DFT results

Task: estimate the DFT (r2SCAN) result for orthorhombic TiNiZn (Cmcm).
Answer: small-sphere absorption in water over the 400–700 nm range 15 μm²/μm³ and small-sphere absorption in water over the 700–1350 nm range 4.8 μm²/μm³

Task: estimate the r2SCAN+rVV10 result for monoclinic C₁₇H₁₉ClN₂S (Pc).
Answer: formation energy per atom -0.10 eV per atom

Task: estimate the DFT (r2SCAN) result for orthorhombic Sc₄SiSe₂ (Cmcm).
Answer: magnetization M 0.09 μB/atom

Q: What does r2SCAN+U give for rhombohedral Cs₂CeCu₃F₁₂ (R3̄m)?
A: The net magnetization is 0.038 T.

Task: estimate the r2SCAN shifted to the HSE06 gap result for triclinic SrPdVO₅ (P1̄).
Answer: index of refraction at 589 nm for light polarized 12° from the c-axis 3.10, n(589 nm) at 42° from the a axis 2.30 and refractive index at 589 nm in a direction 15° from the b axis 2.61

Task: estimate the r2SCAN+U result for rhombohedral Ra₄YMn₃O₁₂ (R3̄m).
Answer: Ra 6d partial density of states at the Fermi level per eV per Ra atom 0.055, Y 4d partial density of states at the Fermi level per eV per Y atom 0.050, Mn 3d partial density of states at the Fermi level per eV per Mn atom 0.65 and O 2p partial density of states at the Fermi level per eV per O atom 0.78

Q: What does DFT (r2SCAN) give for tetragonal Pd₆AuBi (P4/mmm)?
A: The formation energy per atom is -0.17 eV per atom.

Task: estimate the DFT (r2SCAN) result for tetragonal Hf₂VNi₉ (P4/mmm).
Answer: V magnetic moment 1.12 μB

Q: What does DFT (r2SCAN) give for orthorhombic GaAl₅ (Cmmm)?
A: The mean Bader basin volume V_Bader of Ga is 20.0 Å^3 and the mean Bader basin volume V_Bader of Al is 15.2 Å^3.

Q: What does DFT (r2SCAN) give for orthorhombic LaCuIn₄ (Cmcm)?
A: The ħω_p (intraband, unscreened) is 4.16 eV, the lowest unscreened intraband plasma energy over electric-field directions is 3.68 eV, the energy of the lowest plasmon mode is 11.90 eV, the plasmonic quality factor −ε1/ε2 at 633 nm is 0.51, the absorptance averaged over the solar spectrum in the opaque limit is 31 % and the fraction of daylight transmitted by a 10-nm-thick film is 20 %.

Q: What does DFT (r2SCAN) give for Ba2ZnAl2 (Immm)?
A: The λ_dip (reflectance) is 500 nm and the reflectance R(λ_dip) is 42 %.

Q: What does DFT (r2SCAN) give for tetragonal LaZn₂Ge (P4/mmm)?
A: The bulk modulus B0 is 62 GPa.

Q: What does DFT (r2SCAN) give for tetragonal CaZn₆Ga₂ (P4/mmm)?
A: The λ_dip (reflectance) is 740 nm and the reflectance R(λ_dip) is 64 %.

Task: estimate the DFT (r2SCAN) result for Na3B3O5(OH)2 (Pnma).
Answer: hull distance 0.0 meV atom⁻¹, atomization energy per atom 5.27 eV per atom and density ρ 2.38 g/cm3

Task: estimate the r2SCAN+rVV10 result for monoclinic C₁₀H₁₀LiNO₃ (C2).
Answer: shear modulus 5.9 GPa, Young's modulus of elasticity 15.6 GPa, Poisson's ratio (μ) 0.33, density ρ 1.46 g/cm3, K 14.5 GPa and AU 2.6

Q: What does r2SCAN+rVV10 give for La8GeTe4S3 (R-3m)?
A: The cell volume per atom is 30.1 Å3/atom.